DFT results

Within PBEsol, monoclinic scandium copper aluminum oxide ScCu$_2$AlO$_4$ in C2/m (ε$_{biax}$ = +0.5% in the (001) plane) is found to have a longest distance from Al to its first shell of neighbours of 1.969 Å and a strain normal to the (001) plane of -0.424 %.

monoclinic Be$_5$Fe$_2$Al$_4$ intermetallic in C2/m (ε$_{biax}$ = -1.2% in the (001) plane) was studied in PBE, where its longest distance from Al to its first shell of neighbours equals 2.979 Å and its strain normal to the (001) plane equals 0.563 %.

Within LDA, Mg3Al4 in C2/m (+2% biaxial strain in the (001) plane) is found to have a longest distance from Al to its first shell of neighbours of 3.285 Å and a strain normal to the (001) plane of -1.895 %.

Within r²SCAN, monoclinic BaZrAl$_8$ intermetallic in C2/m (under uniaxial strain of +3.6% in the [010] direction) is found to have a longest distance from Al to its first shell of neighbours of 3.285 Å and a mean transverse strain of -1.059 %.

Al3B5C in Amm2 (+3% biaxial strain in the (001) plane) was studied in PBE, where its longest distance from Al to its first shell of neighbours equals 2.538 Å and its strain normal to the (001) plane equals -0.823 %.

monoclinic In$_5$AlN$_4$P$_2$ in Cm (under uniaxial strain of +3.6% in the [100] direction) was studied in PBE, where its longest distance from Al to its first shell of neighbours equals 2.045 Å and its mean transverse strain equals -1.031 %.

GaAl3PSbAs2 in Amm2 was studied in PBE, where its longest distance from Al to its first shell of neighbours equals 2.625 Å.

monoclinic indium gallium aluminum oxide InGa$_2$AlO$_6$ in Cm (under uniaxial strain of -2% in the [100] direction) was studied in PBE, where its longest distance from Al to its first shell of neighbours equals 2.096 Å and its mean transverse strain equals 0.573 %.

Within PBEsol, Al2PAs in Pmn21 (+1.6% biaxial strain in the (001) plane) is found to have a longest distance from Al to its first shell of neighbours of 2.478 Å and a strain normal to the (001) plane of -0.798 %.

Within PBE, monoclinic strontium lutetium aluminum germanide SrLuAl$_4$Ge$_4$ in P2/m (ε$_{biax}$ = +1.6% in the (001) plane) is found to have a longest distance from Al to its first shell of neighbours of 2.629 Å and a strain normal to the (001) plane of -1.124 %.

Within r²SCAN, RuPtCu2Al8 in C222, No. 21 (-0.75% equibiaxial strain in (001)) is found to have a longest distance from Al to its first shell of neighbours of 3.274 Å and a strain normal to the (001) plane of 0.725 %.

Within PBEsol, alumotantite (AlTaO$_4$) (ε$_{biax}$ = -1% in the (001) plane) is found to have a longest distance from Al to its first shell of neighbours of 1.901 Å and a strain normal to the (001) plane of 0.867 %.

Within r²SCAN, orthorhombic magnesium indium aluminum oxide MgInAlO$_4$ in Imma (ε$_{biax}$ = -0.75% in the (001) plane) is found to have a longest distance from Al to its first shell of neighbours of 1.978 Å and a strain normal to the (001) plane of 0.723 %.

Within PBEsol, orthorhombic Ti$_3$Al$_5$ intermetallic in Pmmm (ε$_{biax}$ = +2% in the (010) plane) is found to have a longest distance from Al to its first shell of neighbours of 2.937 Å and a strain normal to the (010) plane of -1.513 %.

Within r²SCAN, LaScAl2O6 in Imm2 is found to have a longest distance from Al to its first shell of neighbours of 1.968 Å.

La2GaAlO6 in C2/m (+1% biaxial strain in the (001) plane) was studied in LDA, where its longest distance from Al to its first shell of neighbours equals 1.896 Å and its strain normal to the (001) plane equals -0.621 %.